Calculated properties

Calculations on TiSe2 (I41/amd) with PBEsol (remark: doubtful) yield a density of states within about 0.2 eV of the Fermi level of 0.439 states/eV per atom. With PET-MAD-S 1.6 (machine-learned potential), we obtain for NbSiC2 (P3m1) a formation energy of -0.07 eV per atom.